Simulation summary

compound & system & theory & remark & result \\
\hline
Ru(0001)-(1×1)-H with H in all fcc hollows & surface Ru atom (bonded to 4 H and 9 Ru; 0.1 Å above the adsorbate-free surface's top heavy atom) beside reacted Cl2 (split into 2 × Cl (on Ru)), adsorbate coverage of 0.99 per nm² & PBEsol ΔSCF on r2SCAN+rVV10 geometries & other products may be lower & E_B(Ru 3d5/2) (E_F = 0, calibrated to one experimental line) 279.90 eV; Ru 3d5/2 relative binding energy (substrate line set to zero) -0.09 eV \\
bare RuAl(110) & surface Ru atom (bonded to 6 Al and 4 Ru, and to Cl of the adsorbate; level with the adsorbate-free surface's top heavy atom; one of 4 alike) beside intact adsorbed TiCl4, coverage 1.00 per nm² & r2SCAN ΔSCF on r2SCAN+rVV10 geometries & its lab check passed, but had no case like this; partly dissociated, with a bond stretched by over 18%; its calibration, in a metal, may not carry over; at best metastable, as a reacted form is lower & E_B(Ru 3d5/2) (E_F = 0, calibrated to one experimental line) 278.60 eV \\